Simulation summary

Task: estimate the ωB97X-D3(BJ) result for the transition state for conversion of MoCl₄ and CH₃OH into Mo(CH₃O)Cl₃ and HCl by homogeneous vapor-phase protonolysis (triplet path).
Answer: length of the developing hydrogen–chlorine bond 1.47 Å and Mayer bond order between the bond-forming H and Cl atoms 0.62

Q: What does ωB97X-D3(BJ) give for the TS of the protolysis NbCl₅(g) + HN(CH₃)₂(g) → Nb(N(CH₃)₂)Cl₄(g) + HCl(g) (singlet path)?
A: The length of the developing hydrogen–chlorine bond is 1.40 Å and the Mayer bond order between the bond-forming H and Cl atoms is 0.71.

Q: What does ωB97X-D3(BJ) give for the transition structure for gas-phase silyl-group transfer between NbCl₅ and SiH₂Cl₂ to form Nb(SiHCl₂)Cl₄ and HCl (singlet path)?
A: The length of the developing hydrogen–chlorine bond is 1.47 Å and the Mayer bond order between the bond-forming H and Cl atoms is 0.51.

Task: estimate the ωB97X-D3(BJ) result for the transition state of the gas-phase reaction MoO2Cl2 + C6H5OH → MoO2(OC6H5)Cl + HCl (singlet path; second reactant: a molecular model of a phenolic hydroxyl; surface modeled: an oxidised carbon mask, or a resist).
Answer: length of the developing hydrogen–chlorine bond 1.47 Å and Mayer bond order between the bond-forming H and Cl atoms 0.61

Task: estimate the ωB97X-D3(BJ) result for the transition state for conversion of MoOCl₄ and HCOOH into MoO(HCOO)Cl₃ and HCl by homogeneous vapor-phase protonolysis (singlet path).
Answer: length of the developing hydrogen–chlorine bond 1.29 Å and Mayer bond order between the bond-forming H and Cl atoms 0.96

Task: estimate the ωB97X-D3(BJ) result for the complex formed between HfCl₄ and HOSiH₂OSiH₂OH in the gas phase before they react to yield Hf(OSiH₂OSiH₂OH)Cl₃ and HCl (singlet; path: direct proton transfer from the second OH; second reactant: a molecular model of a pair of neighbouring silanols; surface modeled: silica).
Answer: H-Cl internuclear distance for the bond formed in going from reactants to products 2.56 Å, Mayer bond order of the new H–Cl bond made by the reaction 0.03, H-O internuclear distance for the bond formed in going from reactants to products 3.33 Å and Mayer bond order of the new H–O bond made by the reaction 0.00

Q: What does ωB97X-D3(BJ) give for the transition state for the gas-phase reaction of MoCl₅ with Si(OH)(CH₃)(OSiH₃)₂ to give Mo(OSi(CH₃)(OSiH₃)₂)Cl₄ and HCl (doublet path; second reactant: a molecular model of a silanol beside a methyl; surface modeled: a low-k organosilicate)?
A: The length of the developing hydrogen–chlorine bond is 1.49 Å and the Mayer bond order between the bond-forming H and Cl atoms is 0.59.

Task: estimate the ωB97X-D3(BJ) result for the transition state for the gas-phase reaction of SiCl₃(CH₂CH₂CH₃) with Si(NH₂)(OSiH₃)₃ to give Si(OSiH₃)₃(NHSiCl₂(CH₂CH₂CH₃)) and HCl (singlet path; second reactant: a molecular model of an amino group on oxide; surface modeled: silicon oxynitride).
Answer: length of the developing hydrogen–chlorine bond 2.25 Å and Mayer bond order between the bond-forming H and Cl atoms 0.07

Task: estimate the ωB97X-D3(BJ) result for the transition state of the gas-phase silylation SiCl4 + SiHCl3 → Si2Cl6 + HCl (singlet path).
Answer: length of the developing hydrogen–chlorine bond 1.64 Å and Mayer bond order between the bond-forming H and Cl atoms 0.32

Task: estimate the ωB97X-D3(BJ) result for the transition structure for gas-phase silyl-group transfer between RhCl₃ and SiH₄ to form Rh(SiH₃)Cl₂ and HCl (triplet path).
Answer: length of the developing hydrogen–chlorine bond 1.84 Å and Mayer bond order between the bond-forming H and Cl atoms 0.25

Q: What does ωB97X-D3(BJ) give for the gas-phase reaction HCl + Si(O)(OSiH3)2 → SiCl(OH)(OSiH3)2 (second reactant: a molecular model of a silanone, which is an Si=O; surface modeled: silica)?
A: The r(H···Cl) in the product (cleaved bond) is 3.31 Å, the Mayer bond order of the broken H-Cl bond in the product is 0.00, the H–O internuclear separation for the product's new bond is 0.96 Å, the product Mayer bond order for the newly created H–O bond is 0.93, the Si–Cl internuclear separation for the product's new bond is 2.06 Å and the product Mayer bond order for the newly created Si–Cl bond is 1.12.

Task: estimate the ωB97X-D3(BJ) result for the entrance-channel complex of the gas-phase MoOCl₄ + CH₃OH → MoO(CH₃O)Cl₃ + HCl protolysis (singlet).
Answer: H-Cl internuclear distance for the bond formed in going from reactants to products 2.64 Å and Mayer bond order of the new H–Cl bond made by the reaction 0.00

Q: What does ωB97X-D3(BJ) give for the gas-phase reaction CH3CH2OH + SiCl(OSiH3)3 → HCl + Si(OSiH3)3(OCH2CH3) (second reactant: a molecular model of a chloride; surface modeled: silica)?
A: The length of the new hydrogen–chlorine bond in the first reaction product is 1.28 Å, the Mayer's bond order for the new hydrogen-chlorine bond in the first-listed product is 0.99, the d(Si–O) of the new bond in the second product is 1.63 Å, the MBO(Si–O) for the new bond in the second product is 1.22 and the Hirshfeld charge of the reaction-site Si atom in the second product is 0.60 e.

Task: estimate the ωB97X-D3(BJ) result for the reactant complex of the gas-phase protolysis RhCl(CO)2 + CH3CH(CH3)OH → Rh(CH3CH(CH3)O)(CO)2 + HCl (singlet).
Answer: H-Cl internuclear distance for the bond formed in going from reactants to products 2.30 Å and Mayer bond order of the new H–Cl bond made by the reaction 0.09

Task: estimate the ωB97X-D3(BJ) result for the gas-phase reaction WCl5 + Si(OOH)(OSiH3)3 → W(OOSi(OSiH3)3)Cl4 + HCl (second reactant: a molecular model of a hydroperoxide; surface modeled: silica).
Answer: d(H–Cl) of the new bond in the second product 1.28 Å and MBO(H–Cl) for the new bond in the second product 0.99

Task: estimate the ωB97X-D3(BJ) result for the gas-phase reaction HF + SiCl(OSiH3)3 → HCl + SiF(OSiH3)3 (second reactant: a molecular model of a chloride; surface modeled: silica).
Answer: length of the new hydrogen–chlorine bond in the first reaction product 1.28 Å, Mayer's bond order for the new hydrogen-chlorine bond in the first-listed product 0.99, d(Si–F) of the new bond in the second product 1.58 Å, MBO(Si–F) for the new bond in the second product 1.22 and Hirshfeld charge of the reaction-site Si atom in the second product 0.63 e

Q: What does ωB97X-D3(BJ) give for the pre-reaction complex of the gas-phase reaction SiCl₃(CH₂CH₂CH₃) + Si(OH)(OSiH₃)₃ → Si(OSiH₃)₃(OSiCl₂(CH₂CH₂CH₃)) + HCl (singlet; second reactant: a molecular model of a lone silanol; surface modeled: silica)?
A: The H-Cl internuclear distance for the bond formed in going from reactants to products is 2.60 Å and the Mayer bond order of the new H–Cl bond made by the reaction is 0.04.

Task: estimate the ωB97X-D3(BJ) result for the reactant complex of the gas-phase reaction HfCpCl3 + Si(OH)(NH2)3 → Hf(OSi(NH2)3)CpCl2 + HCl (singlet; second reactant: a molecular model of a silanol on nitride; surface modeled: silicon nitride).
Answer: H-Cl internuclear distance for the bond formed in going from reactants to products 2.72 Å and Mayer bond order of the new H–Cl bond made by the reaction 0.00